{"formula": "Mg2PbSe2SnTe2", "sg": "P3m1, no. 156", "case": "-3% biaxial strain in the (0001) plane", "xc": "PET-OMAD-S (machine-learned potential)", "cell volume per atom [Å³ per atom]": 29.7}
{"formula": "As3Na2Pb4Rb2Sb", "sg": "Cm, no. 8", "case": "-1% biaxial strain in the (001) plane", "xc": "DFT-r2SCAN", "cell volume per atom [Å³ per atom]": 32.7}